Computed values

We ran DD-PBE0 on HSE06 geometries on a C atom occupying an Al lattice site (CAl) in wurtzite AlN (charge 0, spin 1/2, about Cs symmetry, nucleus: Al with 4 N at 1.85 to 1.99 Å, 3.06 Å from the atom with the most spin, mean of 2 alike) and found that its quadrupole coupling constant C$_Q$(²⁷Al) is 7.05 MHz and its Voronoi spin population of the atom is 0.012 electrons.
When a vacancy–Ge defect pair (VAl–GeAl) in α-Al$_2$O$_3$ (charge +1, spin 3/2, about C3 symmetry, nucleus: Al with 6 O at 1.79 to 2.04 Å, 1.94 Å from the atom with the most spin, mean of 3 alike) is calculated with HSE06 (remark: a state with opposed spins is lower; the ground state is unsure; the sign means little, as η is near 1), the quadrupole coupling constant C$_Q$(²⁷Al) is 2.91 MHz and the quadrupole asymmetry parameter is 0.96.